First-principles data

Formula	Symmetry	Case	Theory	Result
CdAl4Sb4Te	R3m	-	mBEEF	hole eff. mass (directional harmonic avg.) 0.222 m₀
Ag1 Lu2 Sn1	No. 225	lattice parameters set to Y₂AgSn values	r2SCAN	electron-phonon resistivity at 300 K 70 μΩ cm